DFT results

[ωB97X-D3(BJ)] protonolysis reaction TiBr4(g) + CH3SH(g) → Ti(CH3S)Br3(g) + HBr(g): singlet TS entropy relative to isolated reactants (T = 298 K, p = 1 bar) = -149.8 J/(mol K), ΔE_ZPE (singlet TS minus separated reactants) = -6.1 kJ mol⁻¹
[ωB97X-D3(BJ)] gas-phase insertion WH2Cp2 + SiF2 → WH(SiHF2)Cp2: singlet TS entropy relative to isolated reactants (T = 298 K, p = 1 bar) = -172.0 J/(mol K), ΔE_ZPE (singlet TS minus separated reactants) = 1.5 kJ mol⁻¹
[ωB97X-D3(BJ)] gas-phase ligand exchange Rh(acac)(cod) + SiH(CH3)3 → RhH(cod) + Si(CH3)3(OC(CH3)(CHC(CH3)(O))), acac: acetylacetonate, cod: 1,5-cyclooctadiene: singlet TS entropy relative to isolated reactants (T = 298 K, p = 1 bar) = -179.7 J/(mol K), ΔE_ZPE (singlet TS minus separated reactants) = 3.4 kJ mol⁻¹
[ωB97X-D3(BJ)] bimolecular gas-phase insertion step SiHCl + SiHCl3 → SiHCl2SiHCl2: singlet TS entropy relative to isolated reactants (T = 298 K, p = 1 bar) = -163.0 J/(mol K), ΔE_ZPE (singlet TS minus separated reactants) = 4.9 kJ mol⁻¹
[ωB97X-D3(BJ)] gas-phase abstraction Rh(EtCp)(CO)2 + H → Rh(cyclo[C(CH2CH2)CHCHCHCH])(CO)2 + H2: entropy of the doublet transition state relative to the separated reactants at 298 K and 1 bar = -92.7 J/(mol K), ZPE correction to the doublet barrier height measured from the isolated reactants = -7.1 kJ mol⁻¹
[ωB97X-D3(BJ)] exchange reaction SiH3N(CH3)2(g) + SiCl(CH3)3(g) → SiH2ClN(CH3)2(g) + SiH(CH3)3(g): singlet TS entropy relative to isolated reactants (T = 298 K, p = 1 bar) = -177.6 J/(mol K), ΔE_ZPE (singlet TS minus separated reactants) = 6.4 kJ mol⁻¹
[ωB97X-D3(BJ)] exchange reaction SiH2Br2(g) + AlH3(g) → SiH3Br(g) + AlH2Br(g): singlet TS entropy relative to isolated reactants (T = 298 K, p = 1 bar) = -145.5 J/(mol K), ΔE_ZPE (singlet TS minus separated reactants) = 11.1 kJ mol⁻¹
[ωB97X-D3(BJ)] gas-phase reaction of Nb(N(CH3)2)5 with N2H4 to form Nb(N(CH3)2)4(NH2NH) and HN(CH3)2: singlet TS entropy relative to isolated reactants (T = 298 K, p = 1 bar) = -199.2 J/(mol K), ΔE_ZPE (singlet TS minus separated reactants) = 1.0 kJ mol⁻¹
[ωB97X-D3(BJ)] exchange reaction AlH(CH3)2(g) + GeH4(g) → AlH2(CH3)(g) + GeH3CH3(g): singlet TS entropy relative to isolated reactants (T = 298 K, p = 1 bar) = -158.5 J/(mol K), ΔE_ZPE (singlet TS minus separated reactants) = 11.8 kJ mol⁻¹
[ωB97X-D3(BJ)] the gas-phase addition Mo((CH3)3CN)2Cl2 + SiH4 → MoH(SiH3NC(CH3)3)((CH3)3CN)Cl2: singlet TS entropy relative to isolated reactants (T = 298 K, p = 1 bar) = -169.3 J/(mol K), ΔE_ZPE (singlet TS minus separated reactants) = 11.3 kJ mol⁻¹
[ωB97X-D3(BJ)] gas-phase oxidative addition Rh(C2H4)(acac) + N2H4 → Rh(C2H4)(acac)(NH2)2, acac: acetylacetonate (remark: spin-contaminated): singlet TS entropy relative to isolated reactants (T = 298 K, p = 1 bar) = -170.2 J/(mol K), ΔE_ZPE (singlet TS minus separated reactants) = -4.8 kJ mol⁻¹
[ωB97X-D3(BJ)] gas-phase protolysis Co(EtCp)2 + HI → Co(EtCp)I + EtCpH, EtCpH: 1-ethylcyclopentadiene: ΔS‡_quartet at 298 K and 1 bar versus separated reactants = -129.5 J/(mol K), ΔZPE‡, quartet, vs. separated reactants = 0.7 kJ mol⁻¹